C15 Mo2Zr (space group Fd-3m), substitutional Hf impurity at the Zr site, 12.5% Hf doping / DFT-LDA / density of states within about 0.4 eV of the Fermi level 0.612 states/eV per atom
IrWO4 (space group P-42_1m) / DFT (PBEsol) / lattice constant a 4.582 Å / lattice constant c 6.312 Å
Ga2InP3 (space group Imm2), (010) face, 11.8 Å thick film / HSE06@PBE (remark: doubtful: the k-points may have missed a band edge, or a crossing of bands) / theoretical band gap 1.55 eV
TaHf2S5Se (space group Cm), 2D sheet, 2-layer stack / DFT (PBE) (remark: doubtful) / work function 5.11 eV
rock-salt LuBi (space group Fm-3m), (001) surface, 12.3 Å film / r2SCAN meta-GGA / mean distance to the nearest neighbour 3.065 Å / distance between the film's outermost nuclei 9.673 Å / shortest distance between two atoms 3.013 Å
MoSi2C3 (space group P3m1), neutral C on the Si site (site 1 of 4), pure-element reservoirs, 48-atom supercell / PET-OMat-S (machine-learned potential) / defect formation energy 3.67 eV
InCu3O2 (space group R-3m), Mn substituting for In, 1 in 4 / DFT (PBE) / substitution energy 0.37 eV
LiNaSiH6 (space group F-43m), (110) face, 7.5 Å thick film / DFT-LDA / ionization potential 4.52 eV
ruthenium, (0001) face, 4.3 Å thick film / PBEsol+SOC (remark: doubtful: it includes the strain energy of another functional's geometry) / surface energy 2.91 J/m²
rutile germanium dioxide (space group P4_2/mnm), substitutional Bi impurity at the Ge site, 1/8 substitution / DFT (PBEsol) (remark: doubtful) / substitution energy 4.20 eV
Sn2Ge4Se3Te3 (space group Cm), (010) face, 12.5 Å thick film / HSE06@PBE / theoretical smallest direct gap 0.933 eV
Al2SeS, neutral missing Se atom in a sheet, pure-element reservoirs, 36-atom supercell / revPBE+D3(BJ) (remark: doubtful: it includes the strain energy of another functional's geometry) / defect formation energy 2.88 eV
BiSbSe2Te (space group R3m), 2D sheet, 1 ML / PET-OMat-S+D3(BJ) (machine-learned potential) / cleavage energy 0.40 J/m²
Ni2Ti2SiGe (space group P-4m2) / GW (G0W0@PBE) / theoretical band gap 1.04 eV
zinc monoarsenide (space group Pbca), (010) face, 7.3 Å thick film / PW91 / ionization potential 4.93 eV
Al3Rh (space group P4/mmm), (110) face, 6.1 Å thick film / r2SCAN meta-GGA / density of states within about 0.2 eV of the Fermi level 0.627 states/eV per atom
Zn5S4Se (space group R3m) / PET-MAD-S 1.6 (machine-learned potential) (remark: without LO-TO splitting) / top optical phonon 332 cm⁻¹
germanium telluride (space group Cm), neutral missing Te atom, (10-10) biaxial strain ε = -1.6%, 32-atom cell, Ge-rich limit / SCAN (remark: doubtful: it includes the strain energy of another functional's geometry) / defect formation energy 1.98 eV
tungsten digermanide (space group I4/mmm), (100) face, 5.0 Å thick film / DFT (PBEsol) / mean distance to the nearest neighbour 2.548 Å / distance between the film's outermost nuclei 3.526 Å / shortest distance between two atoms 2.372 Å
MoCSi (space group I4mm), substitutional Al impurity at the C site, 1/9 substitution / DFT (PBEsol) / substitution energy -1.42 eV
AgMo4 (space group Fmmm), (010) face, 6.6 Å thick film / PET-OMat-S (machine-learned potential) / surface energy 2.18 J/m²
MgSnO2 (space group Pm), Al substituting for Sn (site 2 of 3), 1 in 6 / mBJ / net spin moment of the cell 1 μB / largest spin moment on one atom 0.297 μB
Te5Se7 (space group P1), neutral missing Te atom (site 2 of 5), 36-atom cell, Se-rich growth conditions / PET-OMat-S (machine-learned potential) (remark: doubtful: it relaxed to a cell whose proportions differ from the given one's by over 8%) / defect formation energy 0.64 eV
GeSi2N4 (space group Cc), neutral Ge-on-Si antisite (site 1 of 2), 28-atom cell, from the pure elements / DFT (PBE) / defect formation energy 2.28 eV